{"compound": "Mn2C", "space_group": "P63/mmc", "method": "optB88-vdW", "heat of formation [eV/atom]": -0.12}
{"compound": "WS3", "space_group": "P21/c", "method": "DFT (PBEsol)", "heat of formation [eV/atom]": -0.33}
{"compound": "ZnPbH6", "space_group": "R-3m, #166", "method": "vdW-DF-cx", "remark": "doubtful: it includes the strain energy of another functional's geometry", "heat of formation [eV/atom]": 0.52}
{"compound": "Ga3AsSb2", "space_group": "Cm, #8", "method": "BEEF-vdW", "heat of formation [eV/atom]": 0.04}
{"compound": "RuRh2Ga3", "space_group": "P4/mmm, #123", "method": "DFT (PBEsol)", "heat of formation [eV/atom]": -0.62}
{"compound": "Fe5Pb", "space_group": "P-3m1, #164", "method": "PET-OMat-S (machine-learned potential)", "heat of formation [eV/atom]": 0.27}
{"compound": "Ag3Zn2F7", "space_group": "I4/mmm, #139", "method": "DFT (PBEsol)", "heat of formation [eV/atom]": -1.53}
{"compound": "TaMoRuIr5", "space_group": "Pmm2, #25", "method": "PET-OMAD-S (machine-learned potential)", "heat of formation [eV/atom]": -0.44}
{"compound": "NaSrHfNbO6", "space_group": "F-43m, #216", "method": "DFT (r2SCAN)", "heat of formation [eV/atom]": -3.25}
{"compound": "Cs2RhBr5", "space_group": "P4/mmm, #123", "method": "WC", "remark": "doubtful: it includes the strain energy of another functional's geometry", "heat of formation [eV/atom]": -1.41}
{"compound": "Al4PAsSb2", "space_group": "I-42m, #121", "method": "hybrid DFT (HSE06)", "remark": "doubtful: it includes the strain energy of another functional's geometry", "heat of formation [eV/atom]": -0.43}
{"compound": "CdTiTeO6", "space_group": "P-31c, #163", "method": "DFT (PBEsol)", "heat of formation [eV/atom]": -1.82}
{"compound": "MnFe3PtNi", "space_group": "Pm, #6", "method": "DFT (PBEsol)", "heat of formation [eV/atom]": 0.03}
{"compound": "CaSe2", "space_group": "C2/c", "method": "hybrid DFT (HSE06)", "heat of formation [eV/atom]": -1.38}
{"compound": "r-BS", "space_group": "R-3m", "method": "RPA@r2SCAN", "heat of formation [eV/atom]": -0.61}
{"compound": "CaSnS2", "space_group": "P4/mmm, #123", "method": "DFT-LDA", "remark": "doubtful: it includes the strain energy of another functional's geometry", "heat of formation [eV/atom]": -1.44}